compound & case & functional & remark & ¹⁷⁷Hf principal hyperfine coupling constant (smallest in magnitude) [MHz] & ¹⁷⁷Hf principal hyperfine coupling constant (middle by magnitude) [MHz] & largest-magnitude principal value of the ¹⁷⁷Hf hyperfine tensor [MHz] \\
\hline
ferroelectric orthorhombic hafnium dioxide & vacancy–titanium complex (V$_{O}$–Ti$_{Hf}$), charge -2, spin 1, on the O site with 4 Hf at a mean 2.18 Å, about C1 symmetry, nucleus: Hf with 7 O at 2.05 to 2.23 Å, 3.5 Å from the atom with the most spin & HSE & hardly checked against measurements for such a metal; the electron may be partly the host's own; the isotropic part lacks core polarization & 4.70 & 5.04 & 5.30 \\